Computed values

crystal  space group  case  functional  remark  result
orthorhombic ScZr3Si4  Imm2  +1% biaxial strain in the (001) plane  DFT (LDA)  -  density of electronic states g(E) within roughly 0.2 eV on either side of the Fermi level 0.476 states/eV per atom
orthorhombic Pt4Pd2Si3  Amm2  -  DFT-PBE  -  density of electronic states g(E) within roughly 0.2 eV on either side of the Fermi level 0.232 states/eV per atom
rhombohedral TiCrCo2Sb2  R3m  +1.5% uniaxial strain along [11-20]  vdW-DF  -  density of electronic states g(E) within roughly 0.2 eV on either side of the Fermi level 0.520 states/eV per atom; spin polarization near EF 99.72 %; largest single-site spin moment (m_max) 2.474 μ_B
trigonal ordered SnS1.5Se0.5  P3m1  -  PBE+D3(BJ)  -  density of electronic states g(E) within roughly 0.2 eV on either side of the Fermi level 0.361 states/eV per atom
rhombohedral CuTlO2  R-3m  on the lattice of NaTlO2  DFT-PBEsol  -  density of electronic states g(E) within roughly 0.2 eV on either side of the Fermi level 0.760 states/eV per atom; average Fermi velocity 2.653 10⁵ m/s
monoclinic ordered W0.5Mo0.5Pt  Pm  -  DFT-PBE  -  density of electronic states g(E) within roughly 0.2 eV on either side of the Fermi level 0.762 states/eV per atom
rhombohedral Mn2CoNiSb2  R3m  -1.6% biaxial strain in the (11-20) plane  DFT-PBE  doubtful: the average over energy may be far from the value at the Fermi level itself, and can even change the other way  density of electronic states g(E) within roughly 0.2 eV on either side of the Fermi level 0.392 states/eV per atom; spin polarization near EF 88.65 %
trigonal CoAl2  P-3m1  -  DFT-PBE  -  density of electronic states g(E) within roughly 0.2 eV on either side of the Fermi level 0.581 states/eV per atom; average Fermi velocity 4.798 10⁵ m/s; spin polarization near EF -11.43 %; largest single-site spin moment (m_max) 0.647 μ_B
tetragonal InNaO  P4/mmm  -  rev-vdW-DF2  -  density of electronic states g(E) within roughly 0.2 eV on either side of the Fermi level 0.236 states/eV per atom; average Fermi velocity 5.810 10⁵ m/s
Zr2HfSnTe8  -  two-dimensional (2D) nanosheet, +1.6% biaxial strain in its plane  DFT-r2SCAN  -  density of electronic states g(E) within roughly 0.2 eV on either side of the Fermi level 0.276 states/eV per atom
rhombohedral ordered Sn0.25Si0.25Ge0.5  R3m  +2% biaxial strain in the (0001) plane  DFT-PBE  -  density of electronic states g(E) within roughly 0.2 eV on either side of the Fermi level 0.061 states/eV per atom; strain energy Es 7.805 meV per atom; average in-plane stress (tensile positive) 2.432 GPa
trigonal TiS2  P-3m1  -  DFT-PBEsol  doubtful  density of electronic states g(E) within roughly 0.2 eV on either side of the Fermi level 0.196 states/eV per atom
NbSSe  -  two-dimensional (2D) nanosheet, -1.5% biaxial strain in its plane  DFT-r2SCAN  -  density of electronic states g(E) within roughly 0.2 eV on either side of the Fermi level 0.848 states/eV per atom
rhombohedral GeSiCSn  R3m  -  DFT-r2SCAN  -  density of electronic states g(E) within roughly 0.2 eV on either side of the Fermi level 0.215 states/eV per atom
monoclinic CoNiGeSi  Pm  -  rSCAN  -  density of electronic states g(E) within roughly 0.2 eV on either side of the Fermi level 0.336 states/eV per atom
hexagonal TiCoSi  P-62m  -0.5% biaxial strain in the (0001) plane  DFT-r2SCAN  -  density of electronic states g(E) within roughly 0.2 eV on either side of the Fermi level 0.624 states/eV per atom; strain energy Es 0.643 meV per atom; average in-plane stress (tensile positive) -1.720 GPa